1. Mg3RhPt2 (P-3m1), Ca on the Mg site (CaMg) (next to 4 Pt and 4 Rh), 1 in 24: HSE06 substitution energy 1.08 eV
2. Sc4Sb2PS (P2/m), neutral antisite Sb on the S sublattice (SbS), 32-atom cell, from the pure elements: r2SCAN defect formation energy 2.32 eV